Calculated properties

* Ta3NbN4O4 (Cm), -1% biaxial strain in the (100) plane: r²SCAN strain energy per atom 3.135 meV atom⁻¹, mean in-plane normal stress in the tension-positive convention -3.522 GPa
* C2 Si1 W1 (P3m1), -0.75% (0001) biaxial strain: MACE-MPA-0 (machine-learned potential) volume 11.3 Å^3/atom